Calculated properties

Q: What does r2SCAN give for an O atom (bonded to 1 In and 2 Zn; 3.60 Å from the defect) at an O vacancy holding one H (charge +1; as H on metal; the missing O was bonded to 2 In and 1 Ga; nearest metals Ga at 1.7 Å, In at 2.1 Å, Zn at 3.3 Å, In at 3.4 Å and In at 3.6 Å) in low-density a-InGaZnO$_4$ model with ρ = 4.75 g·cm⁻³ (remark: such values missed their lab check; a learned potential made the glass; includes a lasting rearrangement of the glass)?
A: The NQCC C_Q for ¹⁷O is 3.73 MHz and the asymmetry parameter of the nuclear quadrupole interaction is 0.34.